First-principles data

intermetallic Pd₃Ni₄ [R-3m, no. 166], ferromagnetic order | PBE | net spin moment: 0.5 μB/atom
Cd₃ZnSe₂Te₂ [P3m1, no. 156] | PBE | compression modulus: 40 GPa
MgAl2H8 [P-3m1] | LDA | theoretical band gap: 4.1 eV
titanium vanadium molybdenum nitride (Ti₂VMoN₂) [Imm2, no. 44] | LDA | theoretical band gap: 0.0 eV